Compound; System; Functional; Remark; Result
the gas-phase dissociative ionization e⁻ + TeOF2 → TeF2 + O⁺ + 2 e⁻; -; PBE0-D3(BJ)//ωB97X-D3(BJ); not checked against measurements; reaction threshold energy from thermochemistry at 0 K 18.09 eV
free pair of neutral magnesium and strontium atoms; spin-polarized (unrestricted), lowest state found; scalar-relativistic Hartree-Fock; unlike r2SCAN's; "number of excess majority-spin electrons at a distance of 2.4 Å 0.00; number of excess majority-spin electrons at a distance of 2.6 Å 0.00; number of excess majority-spin electrons at a distance of 2.8 Å 0.00"